{"formula": "the aqueous cleavage of the Ge-O bond of GeH2(SiH3)-OH (a cluster model of SiGe) by water", "case": "3 further explicit waters, in pure water, associative path", "xc": "DLPNO-CCSD(T)/CBS//B3LYP-D4 plus ωB97M-V/SMD solvation", "remark": "this method missed its lab check", "G(reactant complex) − G(separated reactants) at 25 °C [kJ/mol]": 18.0, "Gibbs free energy of the intermediate (adduct) relative to the separated reactants at 25 °C [kJ/mol]": 118.9, "Gibbs free energy change from the separated reactants to the product complex at 25 °C [kJ/mol]": 16.9}
{"formula": "hexagonal lanthanum sesquioxide", "case": "hydrogen–germanium defect pair (H_i–Ge_La), charge +2, C1 symmetry, local vibrational mode: the 2nd highest of 3 found about its light atoms, a bend or wag of H across its bond to O", "xc": "PBEsol at r²SCAN's lattice", "harmonic wavenumber ν̃ [cm⁻¹]": 941}